Calculated properties

hexagonal LaH<sub>3</sub>O<sub>3</sub>, (0001) facet, 3.8 Å film / PBEsol / surface energy σ 0.4 J/m2
tetragonal PdFe<sub>4</sub>Hf<sub>5</sub> (space group P4/mmm, no. 123), (101) facet, 9.1 Å film / PBEsol / surface energy σ 2.7 J/m2
CsAu2P (space group Cmcm), (010) surface, 14.4 Å film / GAM (remark: doubtful: it includes the strain energy of another functional's geometry) / surface energy σ 0.2 J/m2
cubic ZnMoZrHf (space group F-43m, no. 216), (110) facet, 4.7 Å film / HSE06 (remark: doubtful: it includes the strain energy of another functional's geometry) / surface energy σ 2.0 J/m2
hexagonal MoY<sub>6</sub>Sb<sub>2</sub> (space group P-62m, no. 189), (10-10) facet, 7.0 Å film / BEEF-vdW (remark: doubtful: it includes the strain energy of another functional's geometry) / surface energy σ 0.9 J/m2
tetragonal MnCr<sub>2</sub>V (space group I4/mmm, no. 139), (100) facet, 8.0 Å film / PET-OMat-S (machine-learned potential) / surface energy σ 3.0 J/m2
trigonal AlSiO<sub>3</sub> (space group P-31m, no. 162), (10-10) facet, 4.1 Å film / HSE06 / surface energy σ 1.5 J/m2
monoclinic Ni<sub>2</sub>Co<sub>2</sub>Ru (space group C2/m, no. 12), (100) facet, 10.8 Å film / AM05 (remark: doubtful: it includes the strain energy of another functional's geometry) / surface energy σ 3.0 J/m2
tetragonal Ti<sub>2</sub>CO (space group I4<sub>1</sub>/amd, no. 141), (110) facet, 4.5 Å film / SCAN+rVV10 (remark: doubtful: it includes the strain energy of another functional's geometry) / surface energy σ 3.2 J/m2
orthorhombic InGeI<sub>3</sub> (space group Cmcm, no. 63), (110) facet, 16.5 Å film / LDA (remark: doubtful: it includes the strain energy of another functional's geometry) / surface energy σ 0.2 J/m2
tetragonal In<sub>2</sub>TaTi<sub>3</sub> (space group P4/mmm, no. 123), (110) facet, 7.0 Å film / PBEsol / surface energy σ 1.8 J/m2
Mg3ZnAl3Ge2 (space group P-62m), (10-10) surface, 5.8 Å film / vdW-DF-cx (remark: doubtful: it includes the strain energy of another functional's geometry) / surface energy σ 1.0 J/m2